Computed values

- MnNi5Zn6 (space group Immm), (001) slab, 5.6 Å thin film: HSE06 calculated band gap 0.00 eV